Simulation summary

compound; space group; case; method; remark; result; experimental value
rubidium hexafluorobismuthate (RbBiF6); R-3, no. 148; (11-20) surface, 15.7 Å film; HSE; -; computed Eg^dir 5.316 eV; -
LaBiO4; C2/c; (001) surface, 10.3 Å film; HSE12; -; computed Eg^dir 2.786 eV; -
Na3Ba3PBi2 (10-10) surface; P-62m, no. 189; 21.7 Å film; HISS; -; computed Eg^dir 0.900 eV; -
matlockite-type PbFI; -; -; HSEsol; -; computed Eg^dir 2.473 eV; -
ZnSnF6; R-3; (10-10) surface, 6.0 Å film; sX-LDA; -; computed Eg^dir 4.739 eV; -
Pt3PdSe8; R-3m, no. 166; 2D sheet, 1 layer; optB86b-vdW; -; computed Eg^dir 1.146 eV; -
RbK2I3; Immm; (010) surface, 10.7 Å film; HSE; -; computed Eg^dir 4.868 eV; -
Ba2CdBi2 (100) surface; Cmc21, no. 36; 10.0 Å film; r²SCAN+rVV10; -; computed Eg^dir 0.646 eV; -
Cd3O2S; Cc; -; HSE; -; computed Eg^dir 1.148 eV; -
SrSO3; P21/m; (010) surface, 5.3 Å film; LDA; -; computed Eg^dir 4.463 eV; -
SnP2O6F2; P-3, no. 147; 2D sheet, 1 layer; LDA; -; computed Eg^dir 4.975 eV; -
ScSbO4; P21/c, no. 14; -; HSE; -; "computed Eg^dir 4.177 eV; hole eff. mass (directional harmonic avg.) 1.748 mₑ"; -
BaCuBi (110) surface; I41md, no. 109; 8.3 Å film; HISS; -; computed Eg^dir 0.982 eV; -
CsAgCdTe2 (100) surface; I-4m2, no. 119; 9.1 Å film; HSE; -; computed Eg^dir 1.921 eV; -
RbZnInAs2; C2/m; (100) surface, 20.2 Å film; HISS; -; computed Eg^dir 1.185 eV; -
Hg3Zn2Se2Te3 (010) surface; Cm, no. 8; 6.5 Å film; HSEsol; -; computed Eg^dir 1.742 eV; -
KCuCl2; -; (11-20) film, about 10 Å thick (on the ordered crystal's own axes), with Cs for the outermost K; HISS; -; computed Eg^dir 5.452 eV; -
HgAsP; R3m, no. 160; -; LDA; doubtful: the gap is so narrow that the bands may be crossed or inverted; computed Eg^dir 1.141 eV; -
InSnBr3 (11-20) surface; R3c, no. 161; 4.0 Å film; r²SCAN; -; computed Eg^dir 3.362 eV; -
Cd2ZnSSe2 (11-20) surface; P3m1, no. 156; 10.3 Å film; GGA-PBEsol; -; computed Eg^dir 1.488 eV; -
Mg2SiO4; Fddd; -; SCAN+rVV10; -; computed Eg^dir 5.054 eV; Mg2SiO4 (forsterite, Pnma): optical gap = 7.5 eV (single crystal, onset of absorption, possibly excitonic, band gap may be higher, optical transmission)
PbSnS2; -; film, in (10-10) orientation,, about 8 Å thick ({211} on the underlying cubic axes), with Zn for the outermost Pb; r²SCAN; -; computed Eg^dir 0.714 eV; -
ordered AlP0.8As0.2; Cm, no. 8; -; HSE; -; computed Eg^dir 2.498 eV; -
SnS2; R-3m; sheet, 2 layers; LDA; -; computed Eg^dir 1.719 eV; bulk SnS2 (CdI2 type (C6), P-3m1): smallest direct gap = 2.88 eV (direct transition, optical absorption)